Computed values

a mean-field microkinetic model on r2SCAN+rVV10//rev-vdW-DF2 (worse than guessing on published processes) predicts that the thermal ALD cycle CoCl2 → purge → SiH2Cl2 → purge for CoSi2 on the Si-terminated (111) surface of CoSi2 (doses: 10 Pa for 2 s then 100 Pa for 10 s, with 5 s purges) (remark: this model missed its lab check; growth from the precursor alone may be false; some by-products' volatility is assumed; saturation is unsure, as dense layers rebuild the surface; no growth of CoSi2, with solid CoCl2 favoured; that may be false, as this functional puts deposition too far uphill) has a net growth per cycle (GPC) of Co at 100 °C of 0.00 atoms/nm² and a net growth per cycle (GPC) of Si at 100 °C of 0.00 atoms/nm².